| crystal | space group | case | functional | result |
|---|---|---|---|---|
| sinoite (disilicon dinitride oxide) | - | (110) surface plane, 18.9 Å thin film | HSE06@PBE | calculated E_g (direct) 5.391 eV |
| monoclinic ordered MgSi0.5Ge0.5N2 | Pc, monoclinic | - | PET-MAD-S 1.6 (machine-learned potential) | E_f -1.1 eV atom⁻¹ |